DFT results

Compound; Space group; Case; Method; Density of states within about 0.2 eV of the Fermi energy [states/eV per atom]
fcc elemental silver; -; (0 0 1) face, 8.1 Å thick; LDA; 0.289
MnCoB₄; Pmm2; (1 1 0) face, 9.4 Å thick; LDA; 0.395